Rb2K2ZnCdPbSn in Cm, 1 + 1 superlattice by HSE06 => mean separation ⟨d⟩ between potassium and its 15 closest neighbors 4.123 Å, mean separation ⟨d⟩ between rubidium and its 15 closest neighbors 4.122 Å